Simulation summary

[an optimally tuned hybrid (PBE-based)] ZnSO4 (space group Pnma): tuned SR EXX fraction = 33.8 %, spatial spread of the Wannier orbital on which the hybrid functional is tuned = 1.38 Å²
[an optimally tuned hybrid (PBE-based)] Mg12TeS11 (space group P21/m): tuned SR EXX fraction = 38.5 %, spatial spread of the Wannier orbital on which the hybrid functional is tuned = 2.72 Å²
[an optimally tuned hybrid (PBE-based)] double perovskite Sr2AlNbO6: tuned SR EXX fraction = 25.5 %, spatial spread of the Wannier orbital on which the hybrid functional is tuned = 1.22 Å²
[an optimally tuned hybrid (PBE-based)] MoSeS (space group P3m1): tuned SR EXX fraction = 7.4 %, spatial spread of the Wannier orbital on which the hybrid functional is tuned = 4.29 Å²
[an optimally tuned hybrid (PBE-based)] Ba27O26(O2) (space group I4/mmm): tuned SR EXX fraction = 23.3 %, spatial spread of the Wannier orbital on which the hybrid functional is tuned = 2.74 Å²
[an optimally tuned hybrid (PBE-based)] Be2GaPN4 (space group Pmn21, orthorhombic): tuned SR EXX fraction = 27.3 %, spatial spread of the Wannier orbital on which the hybrid functional is tuned = 1.31 Å²
[an optimally tuned hybrid (PBE-based)] CsCu2PaSe4 (space group C2/m, monoclinic): tuned SR EXX fraction = 30.4 %, spatial spread of the Wannier orbital on which the hybrid functional is tuned = 2.89 Å²
[an optimally tuned hybrid (PBE-based)] Ba4Sb2O (space group Pnma, orthorhombic): tuned SR EXX fraction = 30.1 %, spatial spread of the Wannier orbital on which the hybrid functional is tuned = 5.46 Å²